Relaxed structures from a DFT study of an O vacancy near the interface of SiO2 on Si(111)

They can include metastable forms and reference structures, such as a clean host or a free molecule. Learned potentials proposed many of the starting structures, and made any amorphous part.

A periodic cell (H6O84Si182), relaxed in r2SCAN:
272
Lattice="11.5491 0 0 0 13.3358 0 -0.2515 0.7446 30.4363" pbc="T T T"
Si 7.604 0.194 0.644
Si 9.55 3.628 0.581
Si 11.439 0.275 0.694
Si 1.956 3.444 0.734
Si 0.04 6.901 0.702
Si 3.764 6.937 0.719
Si 1.858 10.274 0.712
Si 5.604 10.34 0.688
Si 9.591 10.257 0.652
Si 3.782 0.384 0.777
Si 5.677 3.594 0.807
Si 7.627 6.85 0.83
Si 7.592 9.165 1.329
Si 7.648 2.457 1.387
Si 11.462 2.5 1.444
Si 1.852 12.516 1.434
Si 1.903 5.716 1.461
Si 9.621 5.813 1.481
Si 11.495 9.133 1.471
Si 3.756 9.152 1.517
Si 5.672 12.522 1.517
Si 9.539 12.465 1.468
Si 5.666 5.815 1.562
Si 3.822 2.497 1.745
Si 7.621 9.153 3.74
Si 7.649 2.464 3.781
Si 11.477 2.485 3.821
Si 1.879 5.769 3.831
Si 9.595 5.802 3.836
Si 11.482 9.135 3.826
Si 1.853 12.492 3.81
Si 9.549 12.471 3.825
Si 5.691 5.816 3.897
Si 3.779 9.147 3.862
Si 5.694 12.494 3.867
Si 3.797 2.482 4.036
Si 9.557 1.36 4.609
Si 7.647 4.692 4.591
Si 11.497 4.69 4.642
Si 1.854 8.009 4.603
Si 9.539 8.039 4.591
Si 5.718 8.052 4.625
Si 3.764 11.376 4.636
Si 7.624 11.354 4.603
Si 11.48 11.365 4.605
Si 1.831 1.356 4.661
Si 5.747 1.363 4.677
Si 3.783 4.716 4.717
Si 1.841 1.351 7.02
Si 5.735 1.355 7.021
Si 9.559 1.358 6.974
Si -0.053 4.695 6.992
Si 3.788 4.707 7.047
Si 7.648 4.698 6.955
Si 1.862 8.019 6.96
Si 5.72 8.044 6.985
Si 9.554 8.033 6.967
Si 7.637 11.35 6.969
Si 3.777 11.369 6.997
Si 11.48 11.362 6.967
Si 7.648 0.229 7.777
Si 11.463 0.236 7.792
Si 3.786 0.254 7.793
Si 1.857 3.581 7.793
Si 5.733 3.589 7.766
Si 9.561 3.584 7.752
Si -0.063 6.923 7.76
Si 3.787 6.935 7.779
Si 7.634 6.918 7.771
Si 1.845 10.239 7.754
Si 5.708 10.261 7.78
Si 9.561 10.25 7.772
Si 1.864 3.583 10.142
Si 5.743 3.586 10.112
Si 9.565 3.588 10.103
Si -0.044 6.922 10.122
Si 3.789 6.922 10.129
Si 7.637 6.921 10.14
Si 1.845 10.231 10.111
Si 5.713 10.256 10.141
Si 9.568 10.252 10.142
Si 7.642 13.562 10.129
Si 3.789 0.253 10.162
Si 11.462 13.568 10.153
Si -0.077 2.471 10.896
Si 3.813 2.503 10.899
Si 7.658 2.451 10.888
Si 1.875 5.802 10.934
Si 5.701 5.798 10.916
Si 9.579 5.816 10.886
Si 3.774 9.142 10.901
Si 7.643 9.15 10.928
Si 1.849 12.445 10.896
Si -0.071 9.128 10.954
Si 5.715 12.469 10.95
Si 9.537 12.462 10.973
Si 7.676 2.446 13.235
Si -0.068 2.471 13.24
Si 3.832 2.527 13.248
Si 9.602 5.82 13.232
Si 3.77 9.135 13.247
Si 1.842 12.428 13.244
Si 1.894 5.794 13.305
Si 5.697 5.786 13.275
Si -0.076 9.117 13.333
Si 7.65 9.152 13.292
Si 5.713 12.469 13.32
Si 9.512 12.468 13.349
Si 1.9 1.355 13.853
Si 7.677 4.686 13.914
Si 5.73 1.39 14.034
Si -0.048 4.684 14.05
Si 5.707 8.029 13.973
Si 9.584 1.371 14.122
Si 1.876 8.01 14.094
Si 9.532 8.002 14.13
Si 3.772 11.34 14.056
Si -0.109 11.354 14.084
Si 3.794 4.706 14.214
Si 7.596 11.337 14.208
Si 1.944 1.333 16.136
Si 7.71 4.666 16.216
Si 5.706 8.021 16.294
Si 5.735 1.407 16.378
Si -0.023 4.685 16.405
Si 3.736 11.326 16.41
Si 11.382 11.347 16.444
Si 9.612 1.39 16.513
Si 9.509 7.945 16.52
Si 1.891 7.999 16.46
Si 7.545 11.309 16.635
Si 3.814 4.701 16.675
Si 3.815 13.576 17.048
Si 7.502 6.797 17.148
Si 1.76 10.243 17.135
Si 0.078 13.61 17.071
Si 1.833 3.441 17.16
Si 5.87 3.632 17.196
Si 9.587 3.66 17.247
Si -0.045 6.892 17.22
Si 7.62 13.624 17.174
Si 3.878 7.011 17.344
Si 5.55 10.131 17.311
Si 9.494 10.154 17.328
H 3.768 13.625 18.527
O 1.543 2.989 18.738
O 7.061 6.487 18.731
O 0.545 13.78 18.655
O 7.443 0.54 18.797
O 6.352 3.858 18.773
O 1.6 10.259 18.766
O 9.591 3.901 18.893
O 4.184 7.375 18.95
O 5.219 9.819 18.923
O 9.536 9.939 18.979
Si 1.199 1.629 19.548
Si 0.034 6.772 19.567
Si 6.846 5.146 19.672
Si 4.529 8.681 19.886
H 1.034 5.771 20.003
O 10.093 6.252 20.086
O 0.515 8.242 20.145
O 7.956 11.683 20.099
Si 9.195 4.862 20.174
Si 1.57 9.491 20.181
Si 8.032 13.291 20.165
O 2.533 1.073 20.272
Si 8.888 10.394 20.39
O 9.547 13.785 20.372
O 3.103 9.102 20.526
O 0.115 1.939 20.701
O 5.547 5.328 20.668
O 7.975 9.26 21.084
O 5.526 8.473 21.171
O 1.105 10.584 21.269
Si 10.663 0.905 21.44
O 10.039 10.765 21.441
O 7.195 13.836 21.398
O 4.765 1.45 21.549
O 9.606 4.131 21.564
Si 3.164 1.499 21.689
O -0.095 12.914 21.91
Si -0.116 11.301 22.026
O 2.69 3.003 22.064
Si 6.701 9.158 22.079
Si 5.306 5.497 22.26
Si 6.024 0.905 22.387
O 1.557 7.052 22.532
O 6.263 10.61 22.645
O 10.074 1.788 22.672
O 6.766 6.049 22.688
O 4.056 6.445 22.718
Si 10.318 3.399 22.816
O 0.34 3.706 22.919
H 0.788 7.479 22.916
O 2.639 13.836 22.859
O 5.161 4.103 23.063
O 5.55 12.993 23.261
O 6.618 1.999 23.403
Si 1.865 3.497 23.374
O 7.117 8.392 23.468
Si 2.645 6.421 23.555
O -0.023 10.883 23.57
O 2.402 4.883 23.945
Si 6.011 11.599 23.893
Si 7.077 6.877 24.028
Si 6.002 3.271 24.158
O 9.728 3.966 24.202
Si 2.179 0.792 24.392
O 2.092 2.401 24.553
O 8.465 6.314 24.671
O 0.688 13.594 24.654
O 7.233 4.046 24.836
O 4.786 11.155 24.838
O 7.317 11.784 24.848
H 9.805 13.07 24.887
O 5.82 6.593 25.037
O 2.458 7.174 24.996
Si 0.714 10.619 24.971
O 2.28 10.981 24.964
Si 8.659 4.744 25.105
O 0.634 9.04 25.251
O 4.991 2.86 25.35
O 3.237 13.379 25.373
Si 3.51 11.79 25.604
Si 11.06 13.059 25.633
Si 1.516 7.955 26.06
O -0.02 11.555 26.068
Si 7.539 12.01 26.441
Si 5.737 6.271 26.63
O 9.083 4.65 26.659
O 7.552 13.581 26.821
Si 5.07 3.252 26.921
O 0.377 7.149 26.919
O 8.931 11.308 26.881
O 10.913 13.985 26.938
O 5.769 4.711 27.035
O 7.055 7.019 27.146
O 2.482 8.629 27.173
O 3.747 11.556 27.194
O 4.382 6.844 27.258
O 6.358 11.321 27.272
O 3.611 3.3 27.583
O 5.914 2.13 27.705
O 10.938 3.155 27.829
O 10.642 9.382 27.757
O 1.555 1.742 27.914
O 8.481 2.427 27.89
Si 9.428 3.718 27.934
Si 7.3 1.357 27.967
Si -0.046 1.65 28.044
Si 10.934 7.796 28.036
Si 3.776 8.129 28.006
O 4.886 9.293 27.996
Si 5 10.902 27.997
O 9.495 7.056 28.053
Si 9.318 10.277 28.065
O 8.08 9.237 28.226
Si 7.996 7.623 28.275
Si 2.677 2.607 28.691
O 9.246 4.471 29.358
O 9.483 11.104 29.441
O 7.277 14.037 29.443
O 11.079 1.059 29.486
O 0.03 7.622 29.503
O 3.4 7.721 29.512
O 5.053 11.39 29.526
O 3.515 1.557 29.609
O 1.973 3.784 29.577
O 7.312 7.211 29.662
H 1.628 10.977 29.655
H 5.26 4.35 29.761

A periodic cell (H6O84Si182), relaxed in r2SCAN:
272
Lattice="11.5491 0 0 0 13.3358 0 -0.2515 0.7446 30.4363" pbc="T T T"
Si 9.554 3.619 0.544
Si 7.625 0.211 0.635
Si 11.453 0.282 0.627
Si 9.588 10.276 0.641
Si 1.97 3.472 0.73
Si 1.861 10.283 0.688
Si 5.609 10.353 0.654
Si 3.8 0.409 0.771
Si 5.682 3.616 0.818
Si 0.039 6.917 0.786
Si 3.784 6.918 0.781
Si 7.601 6.861 0.854
Si 7.59 9.185 1.318
Si 7.653 2.472 1.381
Si 11.473 2.505 1.403
Si 1.862 12.532 1.396
Si 1.906 5.727 1.514
Si 9.606 5.81 1.465
Si 3.762 9.163 1.488
Si 11.495 9.167 1.477
Si 5.686 12.535 1.49
Si 9.559 12.486 1.45
Si 5.674 5.814 1.634
Si 3.827 2.517 1.749
Si 7.62 9.185 3.723
Si 7.653 2.487 3.773
Si 11.48 2.506 3.79
Si 9.587 5.818 3.823
Si 3.78 9.171 3.836
Si 11.485 9.174 3.822
Si 1.856 12.519 3.779
Si 5.7 12.515 3.844
Si 9.561 12.501 3.809
Si 1.881 5.789 3.867
Si 5.697 5.833 3.949
Si 3.799 2.508 4.038
Si 1.83 1.38 4.642
Si 9.563 1.387 4.596
Si 7.655 4.706 4.606
Si 11.488 4.706 4.636
Si 1.855 8.042 4.595
Si 5.717 8.088 4.615
Si 9.539 8.068 4.554
Si 3.765 11.4 4.609
Si 7.631 11.386 4.586
Si 11.489 11.4 4.596
Si 5.75 1.383 4.662
Si 3.783 4.735 4.743
Si 1.857 8.06 6.949
Si 9.551 8.078 6.919
Si 1.838 1.383 7
Si 5.735 1.383 7.005
Si 9.561 1.392 6.963
Si 7.652 4.723 6.961
Si 11.485 4.723 6.987
Si 5.718 8.09 6.969
Si 3.774 11.399 6.972
Si 7.64 11.393 6.954
Si 11.485 11.403 6.955
Si 3.785 4.737 7.062
Si 7.641 6.963 7.723
Si 11.469 6.967 7.721
Si 1.844 10.278 7.747
Si 9.564 10.289 7.747
Si 3.782 0.282 7.767
Si 7.649 0.269 7.772
Si 11.463 0.272 7.784
Si 1.849 3.61 7.785
Si 5.731 3.613 7.762
Si 9.559 3.611 7.761
Si 3.786 6.979 7.759
Si 5.709 10.306 7.765
Si 3.781 0.284 10.131
Si 7.638 0.279 10.129
Si 11.462 0.276 10.143
Si 1.852 3.62 10.131
Si 5.735 3.617 10.103
Si 9.56 3.621 10.111
Si -0.079 6.982 10.077
Si 3.786 6.976 10.101
Si 7.647 6.978 10.076
Si 1.841 10.283 10.107
Si 5.715 10.313 10.127
Si 9.57 10.304 10.118
Si 1.839 5.869 10.847
Si 5.726 5.855 10.83
Si -0.078 2.506 10.902
Si 3.8 2.521 10.877
Si 7.646 2.5 10.906
Si 9.559 5.858 10.861
Si -0.079 9.179 10.945
Si 3.778 9.195 10.878
Si 7.648 9.197 10.893
Si 1.845 12.495 10.902
Si 5.71 12.526 10.946
Si 9.536 12.51 10.96
Si -0.062 2.511 13.245
Si 3.803 2.542 13.219
Si 1.823 5.874 13.188
Si 5.729 5.851 13.164
Si 9.579 5.851 13.206
Si 3.782 9.202 13.223
Si 7.652 2.503 13.261
Si -0.091 9.188 13.337
Si 7.666 9.208 13.256
Si 1.837 12.502 13.256
Si 5.704 12.541 13.322
Si 9.511 12.527 13.336
Si 7.655 4.746 13.949
Si 3.767 4.806 13.907
Si 5.726 8.073 13.902
Si 1.884 1.406 13.959
Si -0.07 4.733 14.017
Si 1.881 8.074 14.035
Si 3.768 11.401 14.047
Si 9.572 1.428 14.109
Si 5.709 1.454 14.087
Si 9.524 8.027 14.107
Si -0.112 11.431 14.098
Si 7.593 11.391 14.174
Si 3.671 4.746 16.229
Si 5.767 8.068 16.225
Si 1.942 1.532 16.266
Si 7.681 4.716 16.284
Si 0.069 4.673 16.354
Si 1.848 8.106 16.411
Si 3.741 11.406 16.401
Si 5.7 1.477 16.462
Si 9.591 1.455 16.493
Si 9.521 7.979 16.503
Si 11.388 11.484 16.469
Si 7.553 11.362 16.596
Si 5.648 3.804 17
Si 3.856 6.997 16.99
Si 0.07 0.438 17.149
Si -0.03 6.889 17.142
Si 1.758 10.351 17.122
Si 3.77 13.644 17.106
Si 9.616 3.725 17.201
Si 7.516 6.842 17.227
Si 5.558 10.161 17.235
Si 7.622 13.671 17.197
Si 1.95 3.635 17.331
Si 9.513 10.197 17.266
O 5.475 4.417 18.557
H 3.764 13.587 18.587
O 0.365 0.669 18.768
O 7.021 6.555 18.842
O 5.252 9.718 18.843
O 1.6 10.384 18.762
O 7.537 13.775 18.843
O 9.569 3.968 18.854
O 4.494 7.122 18.919
O 9.538 9.849 18.891
Si 5.624 5.833 19.291
Si 0.567 6.747 19.397
H 1.949 6.211 19.461
O 0.333 3.182 19.798
Si 4.591 8.624 19.831
Si 0.916 1.674 19.902
O 2.519 1.532 20.135
Si 10.624 4.166 20.073
O 0.597 8.246 20.078
Si 1.587 9.531 20.123
O 11.124 5.709 20.185
O 8.335 11.675 20.236
Si 8.128 13.265 20.235
O 3.107 8.976 20.308
Si 8.968 10.204 20.353
O 9.523 0.667 20.555
O 5.171 5.5 20.78
O 7.834 9.196 20.899
O 5.46 8.437 21.188
O 0.387 1.153 21.334
O 1.134 10.58 21.277
O 4.78 1.417 21.448
O 10.146 10.059 21.43
O 7.127 13.624 21.413
O 9.917 3.794 21.487
Si 3.189 1.603 21.609
Si 10.527 0.598 21.822
Si 6.688 9.144 22.03
Si 11.326 10.9 22.116
O 2.814 3.061 22.207
O 10.762 12.406 22.235
Si 5.979 0.835 22.356
Si 5.186 5.534 22.385
O 1.456 6.812 22.645
O 6.296 10.619 22.566
O 6.678 6.078 22.666
O 2.69 13.826 22.705
Si 10.398 3.213 22.925
H 0.551 6.979 22.917
O 10.022 1.621 22.987
O 3.964 6.438 22.956
O 0.421 3.448 23.092
O 5.154 4.093 23.093
O 6.593 1.958 23.331
O 5.476 12.963 23.284
O 7.15 8.402 23.414
Si 1.954 3.375 23.541
O 0.013 10.422 23.612
Si 2.542 6.302 23.737
Si 6.008 11.56 23.853
Si 7.079 6.89 23.994
Si 6.026 3.225 24.133
O 9.759 4.029 24.144
O 2.381 4.766 24.191
Si 2.233 0.631 24.261
O 0.72 13.439 24.459
O 2.221 2.207 24.629
O 8.465 6.312 24.618
O 7.275 4.003 24.771
O 4.81 10.985 24.764
O 7.31 11.761 24.813
H 9.837 13.007 24.897
O 5.857 6.624 25.043
Si 0.721 10.426 25.044
O 2.3 10.718 24.962
Si 8.671 4.748 25.065
O 2.363 7.087 25.143
O 3.237 13.149 25.23
O 5.052 2.803 25.351
O 0.545 8.921 25.528
Si 3.522 11.585 25.538
Si 11.137 13.007 25.553
O 0.034 11.51 26.025
Si 1.464 7.83 26.253
Si 7.539 11.946 26.414
O 9.097 4.657 26.619
Si 5.785 6.256 26.626
O 7.537 13.508 26.825
O 11.084 13.988 26.825
Si 5.123 3.237 26.912
O 8.931 11.234 26.853
O 5.85 4.686 26.986
O 0.336 7.004 27.093
O 3.76 11.426 27.136
O 7.097 7.005 27.154
O 6.358 11.222 27.215
O 4.422 6.789 27.268
O 2.466 8.509 27.326
O 3.669 3.34 27.578
O 5.946 2.112 27.715
O 8.52 2.38 27.757
O 10.96 3.144 27.76
O 10.614 9.322 27.824
Si 7.332 1.327 27.939
O 1.612 1.789 27.924
Si 9.442 3.688 27.874
Si 0.014 1.654 27.985
Si 5.014 10.829 27.981
Si 3.813 8.034 28.079
O 4.896 9.223 28.064
Si 9.303 10.247 28.083
O 9.461 7.018 28.231
Si 10.901 7.744 28.158
Si 7.96 7.61 28.342
O 8.058 9.221 28.284
Si 2.726 2.664 28.693
O 9.23 4.394 29.318
O 7.348 0.721 29.432
O 11.092 1.049 29.412
O 9.47 11.125 29.426
O 5.075 11.396 29.484
O 3.562 1.614 29.612
O 2.02 3.848 29.568
O 0.052 7.633 29.597
O 3.489 7.579 29.577
H 1.617 10.978 29.631
O 7.195 7.213 29.691
H 5.262 4.411 29.773

A periodic cell (H6O84Si182, charge +2), relaxed in HSE06:
272
Lattice="11.5491 0 0 0 13.3358 0 -0.2515 0.7446 30.4363" pbc="T T T"
Si 9.553 3.615 0.539
Si 7.622 0.217 0.656
Si 11.457 0.281 0.665
Si 1.853 10.286 0.723
Si 5.599 10.349 0.664
Si 9.585 10.272 0.661
Si 3.795 0.41 0.801
Si 1.966 3.47 0.756
Si 5.681 3.616 0.848
Si 0.027 6.917 0.8
Si 3.776 6.921 0.793
Si 7.599 6.863 0.873
Si 7.583 9.186 1.336
Si 7.655 2.476 1.398
Si 11.467 2.508 1.423
Si 1.861 12.531 1.432
Si 1.899 5.729 1.521
Si 9.601 5.803 1.476
Si 3.755 9.163 1.509
Si 11.489 9.164 1.5
Si 5.683 12.531 1.499
Si 9.554 12.485 1.463
Si 5.669 5.817 1.644
Si 3.825 2.518 1.772
Si 7.614 9.186 3.736
Si 7.652 2.489 3.785
Si 11.474 2.509 3.804
Si 9.581 5.814 3.832
Si 11.477 9.172 3.842
Si 1.853 12.519 3.804
Si 9.556 12.501 3.82
Si 1.875 5.793 3.874
Si 3.776 9.172 3.853
Si 5.696 12.514 3.851
Si 5.692 5.837 3.959
Si 3.795 2.509 4.057
Si 9.56 1.387 4.604
Si 7.649 4.708 4.61
Si 11.485 4.709 4.642
Si 1.85 8.043 4.606
Si 5.715 8.088 4.624
Si 9.53 8.063 4.564
Si 3.764 11.401 4.62
Si 7.627 11.387 4.593
Si 11.482 11.399 4.605
Si 1.824 1.383 4.651
Si 5.748 1.382 4.664
Si 3.778 4.738 4.746
Si 9.541 8.075 6.929
Si 1.832 1.385 7.005
Si 5.731 1.383 7.006
Si 9.556 1.393 6.967
Si 7.645 4.725 6.964
Si 11.481 4.727 6.991
Si 1.852 8.064 6.959
Si 5.714 8.092 6.976
Si 3.771 11.401 6.978
Si 7.636 11.394 6.957
Si 11.478 11.402 6.96
Si 3.78 4.74 7.064
Si 7.631 6.958 7.732
Si 11.463 6.969 7.722
Si 9.558 10.288 7.746
Si 3.778 0.284 7.763
Si 7.645 0.269 7.769
Si 11.459 0.272 7.78
Si 1.845 3.612 7.781
Si 5.725 3.614 7.755
Si 9.554 3.613 7.755
Si 3.783 6.981 7.756
Si 1.84 10.285 7.752
Si 5.707 10.309 7.763
Si 3.778 0.283 10.124
Si 7.634 0.278 10.121
Si 11.455 0.274 10.135
Si 1.849 3.623 10.124
Si 5.731 3.618 10.094
Si 9.552 3.624 10.102
Si -0.084 6.988 10.076
Si 3.784 6.983 10.095
Si 7.634 6.978 10.088
Si 1.836 10.287 10.112
Si 5.713 10.316 10.121
Si 9.565 10.302 10.112
Si 5.707 5.847 10.835
Si 1.84 5.874 10.828
Si -0.084 2.506 10.876
Si 3.796 2.521 10.858
Si 7.64 2.499 10.892
Si 9.556 5.858 10.851
Si -0.084 9.183 10.942
Si 3.777 9.202 10.87
Si 7.641 9.2 10.887
Si 1.84 12.507 10.898
Si 5.706 12.528 10.935
Si 9.53 12.507 10.948
Si -0.087 2.506 13.219
Si 3.817 2.533 13.202
Si 7.648 2.502 13.242
Si 1.829 5.901 13.169
Si 5.727 5.853 13.176
Si 9.549 5.876 13.197
Si 3.785 9.209 13.21
Si 7.657 9.212 13.244
Si -0.093 9.188 13.329
Si 1.83 12.486 13.258
Si 5.702 12.538 13.306
Si 9.505 12.518 13.317
Si 1.877 1.422 13.898
Si -0.07 4.742 13.928
Si 7.646 4.735 13.95
Si 3.746 4.787 13.884
Si 5.721 8.078 13.904
Si 1.889 8.092 14.029
Si 3.772 11.404 14.045
Si 5.717 1.447 14.077
Si 9.559 1.415 14.089
Si 9.517 8.045 14.105
Si 11.426 11.427 14.097
Si 7.587 11.393 14.161
Si 1.928 1.354 16.24
Si 3.773 4.844 16.249
Si 5.776 8.076 16.222
Si 7.66 4.728 16.282
Si -0.123 4.794 16.29
Si 5.713 1.474 16.448
Si 1.865 8.131 16.396
Si 3.744 11.39 16.396
Si 9.574 1.439 16.463
Si 9.49 8.006 16.493
Si 11.372 11.45 16.465
Si 1.839 3.639 16.633
Si 7.545 11.371 16.571
Si 5.669 3.776 17.042
Si -0.037 6.98 17.136
Si 3.874 7.071 17.093
Si 1.759 10.362 17.14
Si 3.825 13.617 17.125
Si 9.554 3.683 17.199
Si 7.512 6.847 17.239
Si 5.573 10.168 17.235
Si 0.009 13.721 17.16
Si 7.62 13.661 17.206
Si 9.483 10.21 17.28
O 5.453 4.419 18.574
H 3.752 13.602 18.602
O 0.385 0.638 18.748
O 9.614 3.942 18.831
O 7.023 6.541 18.843
O 5.287 9.722 18.833
O 1.621 10.38 18.772
O 7.552 13.772 18.836
O 4.506 7.131 18.901
O 9.493 9.876 18.893
Si 5.637 5.83 19.319
H 1.987 6.201 19.32
Si 0.608 6.761 19.362
O 0.48 3.219 19.5
Si 0.935 1.686 19.845
Si 4.638 8.652 19.849
Si 10.745 4.135 19.986
O 2.522 1.519 20.106
O 11.202 5.683 20.112
O 0.662 8.232 20.066
Si 1.633 9.531 20.137
O 8.225 11.654 20.248
Si 8.097 13.252 20.25
O 3.152 8.983 20.299
Si 8.956 10.23 20.373
O 9.531 0.575 20.548
O 5.168 5.522 20.795
O 7.905 9.168 20.966
O 5.516 8.445 21.178
O 0.315 1.349 21.272
O 1.197 10.556 21.298
O 10.129 3.708 21.403
O 10.189 10.176 21.383
O 7.11 13.707 21.393
O 4.742 1.401 21.467
Si 3.153 1.589 21.615
Si 10.542 0.624 21.804
Si 6.731 9.133 22.071
Si -0.158 10.933 22.117
O 2.758 3.051 22.181
O 10.959 12.477 22.208
Si 5.953 0.836 22.372
Si 5.181 5.54 22.415
O 6.333 10.606 22.582
O 6.668 6.088 22.686
O 1.432 6.763 22.668
O 2.612 13.813 22.679
Si 10.438 3.194 22.919
O 10.003 1.616 22.969
O 3.953 6.447 22.957
H 0.561 7.003 22.985
O 5.149 4.09 23.093
O 0.43 3.399 23.248
O 5.483 12.925 23.253
O 6.541 1.947 23.366
O 7.152 8.39 23.452
Si 1.988 3.355 23.58
O 0.014 10.425 23.605
Si 2.54 6.29 23.756
Si 6.017 11.543 23.869
O 9.691 4.072 24.013
Si 7.071 6.88 24.032
Si 6.006 3.231 24.161
O 2.432 4.749 24.197
Si 2.248 0.614 24.27
O 0.734 13.475 24.52
O 2.329 2.184 24.63
O 8.455 6.308 24.644
O 7.266 3.999 24.779
O 4.814 10.951 24.753
O 7.302 11.771 24.836
H 9.854 13.031 24.921
Si 8.669 4.735 25.047
Si 0.72 10.414 25.045
O 2.298 10.702 24.956
O 5.845 6.608 25.066
O 2.337 7.068 25.153
O 3.272 13.113 25.185
O 5.035 2.839 25.381
O 0.539 8.907 25.514
Si 3.53 11.554 25.53
Si 11.148 13.005 25.593
O 0.034 11.496 26.019
Si 1.445 7.821 26.263
Si 7.528 11.945 26.442
O 9.15 4.607 26.578
Si 5.773 6.258 26.656
Si 5.12 3.249 26.946
O 8.919 11.238 26.879
O 7.522 13.502 26.856
O 11.097 13.948 26.887
O 5.853 4.693 27.023
O 0.316 7.006 27.105
O 3.758 11.42 27.127
O 7.074 7.022 27.175
O 6.346 11.214 27.227
O 4.404 6.784 27.285
O 2.448 8.495 27.331
O 3.673 3.351 27.623
O 5.942 2.114 27.726
O 8.513 2.378 27.756
O 10.965 3.115 27.777
O 10.6 9.319 27.83
O 1.624 1.79 27.944
Si 9.454 3.668 27.87
Si 7.325 1.331 27.956
Si 0.03 1.637 28.022
Si 5.001 10.822 27.987
Si 3.794 8.031 28.089
O 4.873 9.22 28.059
Si 9.295 10.245 28.102
O 9.443 7.017 28.228
Si 10.88 7.744 28.168
O 8.051 9.225 28.306
Si 7.949 7.617 28.357
Si 2.725 2.666 28.724
O 9.24 4.378 29.314
O 7.347 0.749 29.457
O 11.123 1.049 29.457
O 9.472 11.108 29.452
O 5.061 11.374 29.495
O 3.55 1.615 29.649
O 2.012 3.842 29.6
O 0.017 7.637 29.612
O 3.48 7.596 29.593
O 7.202 7.22 29.713
H 1.609 10.992 29.669
H 5.263 4.408 29.807
